At the r2SCAN+rVV10 level, Ag1 Cu1 Fe2 Te4 [No. 82] shows a density of 6.02 g/cm³, an energy above competing phases of 76 meV/atom and a cohesive energy of 3.42 eV/atom.
At the r²SCAN level, Fe1 Ir1 V2 [No. 63] (nonmagnetic calculation) shows a density of 11.52 g/cm³, a cohesive energy of 5.47 eV/atom and a states at Fermi level of 1.172 per eV per atom.
According to r²SCAN, La2 Nb1 O4 [No. 40] has a density of 6.57 g/cm³ and a cohesive energy of 6.88 eV/atom.
According to r²SCAN, Fe12 N3 Pd4 [No. 25] has a density of 8.46 g/cm³, an energy above competing phases of 21 meV/atom, a cohesive energy of 4.68 eV/atom and a states at Fermi level of 0.53 per eV per atom.
Measurements on F1 Nb1 O2 (cubic, Pm-3m) find a density of 4 g/cm³ (298 K). According to r²SCAN, F1 Nb1 O2 [No. 9] has a density of 3.47 g/cm³ and a cohesive energy of 6.21 eV/atom.
According to r²SCAN, Ag1 Ir2 O6 Sc1 [No. 12] has a density of 8.93 g/cm³, an energy above competing phases of 28 meV/atom, a cohesive energy of 5.36 eV/atom and a states at Fermi level of 0.30 per eV per atom.
According to r2SCAN+rVV10, Cr1 N5 P2 [No. 1] has a density of 3.05 g/cm³, an energy above competing phases of 61 meV/atom and a cohesive energy of 4.84 eV/atom.
At the r²SCAN level, Al2 Ca1 O6 Th1 [No. 31] shows a density of 6.68 g/cm³ and a cohesive energy of 6.78 eV/atom.